formula; method; E_rel (start = 0) [eV]
Si: silicon with 1 As and 1 B added, and 3 Si removed, structure 57ee57; PBEsol; -0.36